DFT results

[r²SCAN] Si2GeO6 [No. 5] (remark: doubtful: it includes the strain energy of another functional's geometry): formation enthalpy = -2.6 eV/atom
[PET-MAD-S 1.6 (machine-learned potential)] ZnB4Sn [No. 47] (remark: doubtful: it relaxed to a cell whose proportions differ from the given one's by over 8%): formation enthalpy = 0.5 eV/atom
[GGA-PBE] ordered NiGe0.25Si0.75 [No. 26] (remark: doubtful: it includes the strain energy of another functional's geometry): formation enthalpy = -0.4 eV/atom
[DFT-LDA] ordered AlAs0.5Sb0.5 [No. 160]: formation enthalpy = -0.3 eV/atom